Computed values

Calculations on the AlMnNb6O24Sc4(010) surface [No. 2] (on: anion) with r2SCAN yield a H adsorption energy at an anion site of -1.11 eV. With r2SCAN, we obtain for the BiHfLaO6(2-1-12) surface [No. 149] (on: anion) a H adsorption energy at an anion site of -1.77 eV. With r2SCAN+U, we obtain for the MnO4Ti(100) surface [No. 65] (on: anion) a H adsorption energy at an anion site of -2.76 eV. Calculations on the Na2O6SiU(001) surface [No. 11] (on: anion) with r2SCAN yield a H adsorption energy at an anion site of -0.22 eV.